{"compound": "YAgSn2Se4", "space_group": "P2/m, No. 10", "system": "neutral V_Y defect, 32-atom cell", "method": "r2SCAN", "mean outward shift of the defect site's first shell of neighbours [Å]": 0.093, "largest shift of a host atom [Å]": 0.150}